Simulation summary

crystal	space group	system	method	remark	smallest-magnitude principal value of the ¹⁷O hyperfine tensor [MHz]	¹⁷O principal hyperfine coupling constant (middle by magnitude) [MHz]	principal component of A(¹⁷O) with the largest absolute value [MHz]	core spin-polarisation contribution to A_iso(¹⁷O) [MHz]
HfSiO4	I41/amd	La on Hf's site next to Si on Hf's site, charge -2, spin 1/2, about C1 symmetry, nucleus: O with 2 Si at 1.64 to 1.71 Å and 1 La at 2.46 Å, 1.71 Å from the atom with the most spin	HSE06	-	-53.3	-53.7	-71.3	3.45
MgO	Fm-3m	Sc on Mg's site next to a vacancy of Mg, charge +1, spin 1, about C2v symmetry, nucleus: O with 6 Mg at 2.08 to 2.14 Å, 2.94 Å from the atom with the most spin, mean of 4 alike	HSE06	HSE06, which gave the structure, may spread the hole too far	1.48	1.51	-6.13	2.03
ordered Hf0.5Zr0.5O2	Pc	nitrogen–scandium defect pair (N_O–Sc_Hf), polar orthorhombic phase, Hf and Zr in alternate (001) planes, charge +1, spin 1/2, on the O site with 2 Hf and 1 Zr at a mean 2.11 Å, about C1 symmetry, nucleus: O with 1 N at 1.39 Å, 1 Hf at 2.20 Å, 1 Sc at 2.27 Å and 1 Zr at 2.44 Å, 1.39 Å from the atom with the most spin	HSE06	-	9.34	13.0	-58.9	17.4
α-Al2O3	R-3c	Ca on Al's site next to Ca on Al's site, charge -1, spin 1/2, about C1 symmetry, nucleus: O with 4 Al at 1.85 to 1.97 Å, 4.96 Å from the atom with the most spin	HSE06	-	0.03	0.07	-9.05	2.34
monoclinic ZrO2	-	substitutional osmium on the zirconium site, charge 0, spin 1, about C1 symmetry, nucleus: O with 1 Os at 2.04 Å and 2 Zr at 2.11 to 2.18 Å, 2.04 Å from the atom with the most spin	HSE06	-	2.78	4.66	-10.5	2.87
rutile GeO2	P42/mnm	Mn on Ge's site, charge 0, spin 3/2, about D2h symmetry, nucleus: O with 2 Ge at 1.88 Å and 1 Mn at 1.91 Å, 1.91 Å from the atom with the most spin, mean of 2 alike	HSE06	-	-1.60	2.54	7.21	-0.43
rutile TiO2	P42/mnm	Rh on Ti's site, charge +2, spin 3/2, about C2 symmetry, nucleus: O with 3 Ti at 1.94 to 1.99 Å, 3.44 Å from the atom with the most spin, mean of 2 alike	HSE06	the ground state is unsure	-0.06	0.60	-5.18	1.69
HfO2	Pca21	Sr on Hf's site, charge -1, spin 1/2, about C1 symmetry, nucleus: O with 1 O at 2.07 Å, 2 Hf at 2.08 Å and 1 Sr at 2.33 Å, with the most spin	HSE06	this charge is never the stable one; the electron may be partly the host's own	41.7	42.8	-249	83.1
hexagonal La2O3	-	substitutional copper on the lanthanum site, charge -1, spin 1/2, about Cs symmetry, nucleus: O with 1 Cu at 1.93 Å and 3 La at 2.37 to 2.49 Å, 1.93 Å from the atom with the most spin, mean of 2 alike	HSE06	-	-20.0	-20.2	-54.8	8.99
rutile SnO2	P42/mnm	substitutional molybdenum on the tin site, charge +1, spin 1/2, about D2h symmetry, nucleus: O with 1 Mo at 1.99 Å and 2 Sn at 2.10 to 2.11 Å, 1.99 Å from the atom with the most spin, mean of 4 alike	HSE06	-	-3.75	4.81	8.68	-0.77
alpha-quartz SiO2	P3221	F on O's site next to Hf on Si's site, charge 0, spin 1/2, about C1 symmetry, nucleus: O with 1 Si at 1.60 Å and 1 Hf at 1.91 Å, 4.58 Å from the atom with the most spin	HSE06	this charge is never the stable one	-12.9	-13.2	-22.5	2.27
tetragonal SrTiO3	I4/mcm	Rh on Ti's site, charge +1, spin 1, about C1 symmetry, nucleus: O with 1 Rh at 1.86 Å, 1 Ti at 2.14 Å and 2 Sr at 2.68 to 2.75 Å, 1.86 Å from the atom with the most spin	HSE06	some of the distortion may be the host's own	14.1	-24.2	-24.8	21.2